Computed values

Calculations on a (100)-oriented surface of Mg15PtHf16N32 (P-4m2) with r2SCAN yield a surface energy of 1.40 J/m2.
Calculations on a (120)-oriented surface of modified spinel Mg2SiO4 with r2SCAN yield a surface energy of 1.66 J/m2.
Calculations on a (001)-oriented surface of KAgSnTe2 (Pnma) with r2SCAN+rVV10 yield a surface energy of 0.28 J/m2.
Calculations on a (112)-oriented surface of FeRhAl2 (I4/mmm) with r2SCAN yield a surface energy of 1.93 J/m2.
Calculations on a (332)-oriented surface of RhSn2 (I4/mcm) with r2SCAN yield a surface energy of 0.95 J/m2.
With r2SCAN, we obtain for the (111) surface of PdPtIn2 (P4/mmm) a surface energy of 0.91 J/m2.
Calculations on a (201)-oriented surface of pyrite-type CdS2 with r2SCAN+rVV10 yield a surface energy of 0.65 J/m2.
With r2SCAN, we obtain for a (01-12)-oriented surface of KMn3Sb4 (P-3m1) a surface energy of 0.56 J/m2.